Computed values

- Cd3PbS6Sn2 (space group Pm): DFT (LDA) (remark: doubtful: it includes the strain energy of another functional's geometry) mixing energy relative to Pb2SnS3 and Cd2SnS3 in the Pmmn structure 13.13 meV per atom
- Mg2Cd2HgTe5 (space group Imm2), +1.6% biaxial strain in the (100) plane, other dimensions held: DFT-PBEsol (remark: without LO-TO splitting) highest phonon wavenumber at q = 0 (without LO–TO splitting) 238 cm-1
- BiMg2PRb2 (space group P4mm): DFT-PBEsol formation energy -0.53 eV per atom
- F2NiO2 (space group P-1), uniaxial [010] strain of +2.4%, laterally clamped: r2SCAN+rVV10 (remark: without LO-TO splitting) highest phonon wavenumber at q = 0 (without LO–TO splitting) 1252 cm-1
- CaFH2Rb (space group P4/mmm): N12 conduction-band effective mass 0.50 m₀
- IrRh5 (space group P4/mmm): rSCAN formation energy -0.01 eV per atom
- C2SiTa2Zr (space group P63mc): r2SCAN-L (remark: doubtful: it includes the strain energy of another functional's geometry) formation energy -0.68 eV per atom
- As4Ga3In2Sb (space group I-4m2): DFT-PBEsol bulk modulus B 59 GPa
- CGe6Si (space group P3m1), under biaxial strain of +1.5% in the (0001) plane: DFT (r2SCAN) frequency of the lowest Γ-point optical mode (negative values denote imaginary frequencies) 56.54 cm-1
- ZnHgTe2 (space group P3m1): MN15-L theoretical lowest direct bandgap 0.441 eV
- AsH2PRa2 (space group Pm): DSH theoretical band gap Eg 2.05 eV
- AlRu6Si (space group P4/mmm): r2SCAN+rVV10 DOS within ~0.2 eV of EF 1.544 states/eV per atom
- AlMoV4 (space group P4/mmm), under 6 GPa: DFT-PBEsol frequency of the lowest Γ-point optical mode (negative values denote imaginary frequencies) 106.3 cm-1
- EuLaPd2Sb2 (space group P-3m1): DFT-PBEsol crystallographic density Dx 8.481 g/cm^3, average nearest-neighbor distance 2.853 angstrom, unit cell dimension a 4.545 angstrom, c-axis lattice parameter 8.179 angstrom, average nearest-neighbor distance at the 12-coordinate Eu site 3.314 angstrom
- Al3GaGeO8 (space group Cm): DFT-PBEsol G_VRH 90.92 GPa, VRH Young's modulus 232.8 GPa, Γ-point frequency of the computational cell's topmost phonon branch 865.0 cm-1, mixing energy relative to Ga4GeO8 and Al4GeO8 in the C2/m structure 10.97 meV per atom, Poisson's ratio (Voigt–Reuss–Hill average) 0.281, longitudinal sound velocity vl (polycrystalline) 8.255 km s⁻¹
- CSi6Sn (space group P-42m): DFT-PBEsol formation energy 0.29 eV per atom